First-principles data

At the (RPA+rSE)@PBEsol//r²SCAN+rVV10 level, the reaction HCl(g) → HCl(surface, split or whole) on initially clean β-Si3N4(10-10) surface after adsorption of 1.5 HCl molecules per nm² (1.32 nm² surface cell) (remark: not checked against measurements; a rebuilt layer, which a real surface needn't reach) shows a mean energy change of the reaction on going from zero to this coverage of -4.09 eV.

At the PBE0-D3(BJ)//ωB97X-D3(BJ) level, the fragmentation of gaseous Al(CF3)2 into Al(CF3) and CF3⁻ upon electron capture (remark: not checked against measurements) shows a thermodynamic threshold (T = 0 K) of 0.14 eV.

At the LC-ωPBE-D3(BJ)/SMD//B3LYP-D4 level, the H2PO4⁻-assisted reaction Si(OH)3-OSiH3 + H2O (aq, Si-O cleavage, SiO2 cluster model) (associative pathway, 3 additional explicit waters, etchant concentration 1 mol/L) (remark: this method missed its lab check) shows a Gibbs energy of activation at 25 °C taken as the largest increase from the reactants or any preceding minimum of 52.9 kJ mol⁻¹ and a lg(k/s⁻¹) per bond from Eyring theory at 25 °C and c(etchant) = 1 mol/L of 3.5.

According to RPBE, V_Ca-V_Si divacancy in CaSi (Cmcm) (remark: the same calculation in r2SCAN missed its lab check on diffusion in compounds; uses lower magnetic states in which it wasn't relaxed) has an effective energy of formation of the defect at 300 °C, stoichiometric crystal of 1.88 eV.